First-principles data

clinobarylite (BaBe₂Si₂O₇); r²SCAN; nearest neighbours (Be–O) 1.59 Å; nearest neighbours (Si–O) 1.61 Å; nearest neighbours (Ba–O) 2.77 Å
W₂NCl₈ in P1̄, no. 2; r²SCAN+U+rVV10; nearest neighbours (W–N) 1.82 Å; nearest neighbours (W–Cl) 2.28 Å